According to HSE, Cu4MgNb in F-43m, cubic (remark: doubtful: it includes the strain energy of another functional's geometry) has a heat of formation of 0.2 eV per atom. According to GGA-PBEsol, BiFTe in P63mc, hexagonal has an elastic constant C13 of 17.46 GPa, an elastic constant C33 of 26.09 GPa, an elastic constant C44 of 2.91 GPa and a ν (Hill average) of 0.350.